Within QSGW, YOCl (space group R-3m, no. 166) is found to have a least direct gap by QSGW of 8.40 eV.